Calculated properties

Formula & Space group & Case & Method & Remark & Result \\
\hline
2H-MoSe2 & P63/mmc & K on Mo's site & HSE06 hybrid DFT & a less sure level & zero-phonon transition energy for hole capture by the q = -2 defect 0.79 eV; d_FC (hole capture, initial charge state -2) 0.04 eV; luminescence band maximum for radiative capture of a hole by the defect with charge -2 0.74 eV; spectral width of the emission at T = 300 K (h⁺ capture, initial q = -2) 0.11 eV \\
wurtzite GaN & - & complex of F substituting for N and Ca substituting for Ga, charge 0, spin 1/2, about C1 symmetry, nucleus: F with 2 Ga at 1.96 to 1.98 Å and 1 Ca at 2.18 Å, part of the defect, 2.65 Å from the atom with the most spin & r²SCAN on HSE06 geometries & this charge is never the stable one & integrated spin magnetization in the atom's Voronoi volume 0.104 electrons \\
zeta-Nb2O5 & - & Ni interstitial defect & G0W0@r²SCAN + r²SCAN relaxation energies & a lower state may be missing; less sure for a partly filled d or f shell; a charge may not be stable; the host's gap is unsure; a doubtful quasiparticle; not converged with the cell's size; not checked against measurements & transition level ε(+1/0) measured from the VBM 3.83 eV \\
a single Mg adatom at a B step (with a triangular microfacet) of Au(111) & - & - & GGA-PBEsol & the same calculation in r2SCAN+rVV10 missed its lab check on barriers & energy barrier for adatom hops across the upper terrace 0.089 eV; E_d for hopping along the lower side of the step edge 0.202 eV; step-descent barrier by hopping, from the upper step edge 0.320 eV; Ehrlich–Schwoebel barrier for hopping (step-descent saddle energy minus terrace saddle energy) 0.238 eV; step-down diffusion barrier via atomic exchange, relative to the upper-edge site 0.122 eV; Ehrlich–Schwöbel barrier via atomic exchange (saddle-point energy at the step minus that on the terrace) 0.040 eV \\
C & Fd-3m & Ni on C's site, charge -2, spin 1, about C3v symmetry, nucleus: C with 3 C at 1.48 to 1.50 Å and 1 Ni at 1.78 Å, 1.78 Å from the atom with the most spin, mean of 3 alike & r²SCAN on HSE06 geometries & in a test radical the isotropic part was over 25% off the all-electron value & isotropic ¹³C hyperfine coupling constant 17.7 MHz; dipolar part of the ¹³C hyperfine interaction, (A∥ − A_iso)/2 11.9 MHz \\
Ir(111) surface with a (2×2) overlayer of O in fcc hollows at 0.25 ML coverage & - & band of the twist of CH2 bonded to C and Ir (mixed with the bend of CH bonded to two C and Pt; one mode per cell) at the reacting site after the step Pt(MeCp)Me3 → C9H15Pt* + H* (Pt(MeCp)Me3 dissociates at a C-H bond of the ring's methyl), 1.0 nm² supercell & r²SCAN+rVV10 & not checked against measurements; the product may have lower forms & IR band intensity per simulation cell (electric field along the surface normal) 1.0 km/mol \\
gas-phase abstraction Ir(EtCp)(CO)2 + Cl → Ir(cyclo[C(CH2CH2)CHCHCHCH])(CO)2 + HCl & - & - & PBE0-D3(BJ)//ωB97X-D3(BJ) & the same calculation in ωB97M-V missed its lab check on transition metals' reaction enthalpies & enthalpy of reaction at 298 K -13.4 kJ/mol \\
a-InGaZnO4 (cooling rate 3 K/ps) & - & O atom (bonded to 3 In and 1 Zn; 3.22 Å from the defect) at an O vacancy holding one H (charge +1; as H on metal; the missing O was bonded to 1 In, 1 Ga and 1 Zn; nearest metals Ga at 1.9 Å, Zn at 1.9 Å, In at 2.2 Å, Ga at 3.5 Å and Ga at 3.5 Å) & r2SCAN meta-GGA & such values missed their lab check; a learned potential made the glass & oxygen-17 quadrupolar coupling C_Q 2.81 MHz; EFG asymmetry parameter η 0.89 \\
dissociation of adsorbed POF3 into adsorbed PF3 and O on Rh(100) & - & - & RPBE//rev-vdW-DF2 & the reactant is unbound in this method, so this means little & activation energy from the adsorbed reactant 0.14 eV \\
intermetallic OsAl & Pm-3m & Co diffusion via vacancies, on the Os sublattice, in a pair with one Os vacancy & r2SCAN meta-GGA & not checked against measurements; an upper bound; activation energies built on it missed their lab check & migration barrier in all three dimensions 2.76 eV; peak energy of the highest impurity–vacancy exchange step, measured from the most strongly bound impurity–vacancy pair 2.59 eV \\
interstitial H near the Al2O3–InP(001) interface (In-terminated InP) & - & 6.1 Å into the InP from interface 2, the lower cation-terminated (001) face of InP against Al2O3, bonded to 1 P at charge +1, bonded to 1 In at charge -1 & HISS & one site in one model; a metastable level in HSE06; its depth differs with its charge; the same calculation in HSE06 missed its lab check & 0/-1 trap level above the InP valence band edge 1.26 eV \\
hexagonal La2O3 & P-3m1 & complex of a native O interstitial and Y substituting for La, charge -1, spin 1/2, about Cs symmetry, nucleus: O with 1 O at 2.09 Å, 1 Y at 2.17 Å and 2 La at 2.39 Å, part of the defect and with the most spin & PBEsol on HSE06 geometries & this charge is never the stable one & ¹⁷O Fermi contact term -67.0 MHz; anisotropic part b of the ¹⁷O hyperfine interaction (A∥ = a_iso + 2b) -74.4 MHz; ¹⁷O nuclear quadrupole coupling e²Qq/h -7.67 MHz; integrated spin magnetization in the atom's Voronoi volume 0.487 electrons \\